Simulation summary

1. SiH2Cl2* dissociation into SiH2Cl* and Cl* on Si-terminated NbSi2(10-12) with 16.9 preadsorbed Nb atoms per nm², slab cell with a surface area of 1.53 nm²: rev-vdW-DF2 (remark: the layer has a lower arrangement that the search missed; the surface itself rearranges; the layer is metastable; further bonds break past the saddle) breaking Cl-Si bond distance at the TS 2.57 Å, imaginary frequency of the transition state (magnitude, rigid slab) 75 cm^-1, net QTAIM charge on the adsorbate in the transition state -1.32 e, ZPE correction to Ea,fwd -0.02 eV
2. elemental ruthenium [P63/mmc], cleavage along a (0001) plane doped with Ta at Ru sites, 15.79 Ta atoms/nm² (1 per primitive in-plane cell), charge-neutral supercell, cleaved between atomic layers 2.13 Å apart: PBEsol on rescaled r2SCAN geometries (remark: not checked against measurements; may be of another magnetic state) energy per unit cross-sectional area to cleave into two relaxed surfaces 5.98 J/m^2
3. ordered Ga0.25Al0.75P [P-43m], substitutional manganese impurity at the gallium site, ordered phase of the alloy: r²SCAN r_min(Mn–P), charge state q = +1 2.33 Å, manganese displacement from the lattice site in the +1 charge state 0.04 Å, r_min(Mn–P), charge state q = 0 2.38 Å, manganese displacement from the lattice site in the 0 charge state 0.00 Å, r_min(Mn–P), charge state q = -1 2.42 Å, manganese displacement from the lattice site in the -1 charge state 0.01 Å
4. reaction CoCp(CO)2* → Co(cyclo[CCHCHCHCH])(CO)2* + H* on Co/Si-terminated CoSi(100) precovered with 20.5 Co per nm², slab cell with a surface area of 1.56 nm²: harmonic transition-state theory on optB88-vdW//rev-vdW-DF2 (remark: the same calculation in rev-vdW-DF2 missed its lab check on clean surfaces' barriers; a pose with a barely broken bond is lower; an adsorbate's ring lies on the surface, and has nearly left its metal; an adsorbed state may be short-lived; it may split as it lands; may be too fast, as any rise to the separated fragments isn't counted) log10 of the forward rate constant in s⁻¹ at 200 °C 7.0, log10 of the forward rate constant in s⁻¹ at 300 °C 7.9, log10 of the forward rate constant in s⁻¹ at 400 °C 8.6